With r2SCAN+rVV10, we obtain for Pt3K2Se4 (Fmmm, orthorhombic) an enthalpy of formation of -0.73 eV atom⁻¹.